{"compound": "the reaction CH3NC* + O* → CH2NC* + OH* on Cu(111)", "method": "r²SCAN+rVV10//rev-vdW-DF2", "remark": "the same calculation in rev-vdW-DF2 missed its lab check", "activation energy relative to the separately adsorbed reactants [eV]": 0.59}
{"compound": "*RuHCl3 + *H → *RuCl3 + *H2 on Ru(0001)", "method": "r²SCAN+rVV10//rev-vdW-DF2", "remark": "the same calculation in rev-vdW-DF2 missed its lab check; only an estimate, as no saddle converged; further bonds break past the saddle", "activation energy relative to the separately adsorbed reactants [eV]": 1.38}
{"compound": "elementary step AlH(CH3)2Cl* + RhCl2* → AlH(CH3)Cl* + Rh(CH3)Cl2* on Al/Rh-terminated RhAl(110)", "method": "r²SCAN+rVV10//rev-vdW-DF2", "remark": "the same calculation in rev-vdW-DF2 missed its lab check; a bond is so stretched that an adsorbate may be little more than its pieces; the barrier may be far too high, as the path may not begin at the reactant's lowest pose", "activation energy relative to the separately adsorbed reactants [eV]": 1.13}
{"compound": "the reaction Si2H6* + Cl* → SiH3SiH2* + HCl* on Ru/Si-terminated CsCl-type RuSi(110)", "method": "optB88-vdW//rev-vdW-DF2", "remark": "the same calculation in rev-vdW-DF2 missed its lab check; an adsorbate has partly split; the top lies below the separated reactants or products", "activation energy relative to the separately adsorbed reactants [eV]": 0.75}
{"compound": "the reaction RhCl(PF3)2* + Al* → Rh(PF3)2* + AlCl* on Rh(111)", "method": "optB88-vdW//rev-vdW-DF2", "remark": "the same calculation in rev-vdW-DF2 missed its lab check", "activation energy relative to the separately adsorbed reactants [eV]": 0.00}
{"compound": "*H2O + *I → *HI + *OH on Ir(111)", "method": "RPBE//rev-vdW-DF2", "activation energy relative to the separately adsorbed reactants [eV]": 2.09}
{"compound": "Langmuir–Hinshelwood step HCOOH* + F* → HCOO* + HF* on the (110) surface of Mo precovered with 10.7 F per nm²", "system": "periodic surface cell of 1.12 square nanometres", "method": "optB88-vdW//rev-vdW-DF2", "remark": "the same calculation in rev-vdW-DF2 missed its lab check on clean surfaces' barriers; the layer rearranges into a higher form than its reference, and a lower one may exist; the layer has a lower arrangement that the search missed", "activation energy relative to the separately adsorbed reactants [eV]": 0.55}
{"compound": "the reaction SiH4* + F* → SiH3* + HF* on Si-terminated C49-TiSi2(021) (axes a < c < b)", "method": "optB88-vdW//rev-vdW-DF2", "remark": "the same calculation in rev-vdW-DF2 missed its lab check; a lower path, on which other bonds change too, may exist", "activation energy relative to the separately adsorbed reactants [eV]": 1.46}
{"compound": "the reaction MoI4* + SiH3* → MoI3* + SiH3I* on Si-terminated hexagonal MoSi2(10-11)", "method": "r²SCAN+rVV10//rev-vdW-DF2", "remark": "the same calculation in rev-vdW-DF2 missed its lab check; the surface itself rearranges; close to its periodic image, so may depend on the cell's size; only an estimate, as no saddle converged; further bonds break past the saddle", "activation energy relative to the separately adsorbed reactants [eV]": 1.54}
{"compound": "MoCl2* + H* → MoCl* + HCl* on Si-terminated Mo3Si(110)", "method": "rev-vdW-DF2", "remark": "this method missed its lab check", "activation energy relative to the separately adsorbed reactants [eV]": 1.12}
{"compound": "the reaction WH2Cp2* + H* → WH2(Cp)* + CpH* on W(110)", "method": "optB88-vdW//rev-vdW-DF2", "remark": "the same calculation in rev-vdW-DF2 missed its lab check; the barrier may be far too high, as the path may not begin at the reactant's lowest pose; only an estimate, as no saddle converged", "activation energy relative to the separately adsorbed reactants [eV]": 1.62}
{"compound": "elementary step SiI* + H* → HI* + Si* on NiSi(111) with mixed Ni/Si termination", "method": "optB88-vdW//rev-vdW-DF2", "remark": "the same calculation in rev-vdW-DF2 missed its lab check", "activation energy relative to the separately adsorbed reactants [eV]": 1.67}
{"compound": "the reaction AlH3I* + Cu* → AlH2I* + CuH* on Al-terminated θ-CuAl2(001)", "method": "RPBE//rev-vdW-DF2", "remark": "the surface itself rearranges", "activation energy relative to the separately adsorbed reactants [eV]": 0.19}
{"compound": "TaNCl2(a) + H(a) → TaNCl(a) + HCl(a) on an ε-TaN(10-11) slab terminated by N atoms", "method": "rev-vdW-DF2", "remark": "this method missed its lab check; only an estimate, as no saddle converged; a reactant or product has no intact minimum", "activation energy relative to the separately adsorbed reactants [eV]": 4.00}
{"compound": "reaction HI* + O* → OH* + I* on Al-terminated γ-TiAl(110)", "method": "rev-vdW-DF2", "remark": "this method missed its lab check", "activation energy relative to the separately adsorbed reactants [eV]": 0.11}
{"compound": "the reaction MoI4* + SiI3* → MoI3* + SiI4* on Si-terminated Mo5Si3(110)", "method": "optB88-vdW//rev-vdW-DF2", "remark": "the same calculation in rev-vdW-DF2 missed its lab check; close to its periodic image, so may depend on the cell's size; the saddle is only one stage's, and another may be higher; DFT didn't follow the whole path", "activation energy relative to the separately adsorbed reactants [eV]": 1.77}